| Formula | Functional | net change in energy since the start [eV] |
|---|---|---|
| Si: silicon with 2 B and 1 N added, and 2 Si removed, in charge state −1, structure cb2094 | PBEsol | -0.31 |
| HfO2: polar orthorhombic HfO2 with 1 O, 1 Si, 1 Y and 1 H added, and 2 Hf removed, in charge state −2, structure 6a893d | PBEsol | -1.01 |
| GaN: the GaN(10−10) surface with 1 Mg and 1 O added, structure a90fac | PBEsol | 0.10 |